Task: estimate the PBEsol result for Cu4 La3 Lu1 O4 (I4mm).
Answer: near-Fermi-level density of states (DOS, window half-width ≈ 0.4 eV) 0.217 states/eV per atom